m-hafnium oxide, substitutional palladium impurity at the hafnium site, overall spin moment 0 μB when the defect charge is -2, 1 μB when it is -3 by HSE06 (remark: the host also self-traps holes; such barriers missed their lab check, and real ones can be far lower) => classical capture barrier from the configuration-coordinate curves (hole capture at charge -3) 2.13 eV, Marcus capture barrier (hole capture at charge -3) 1.81 eV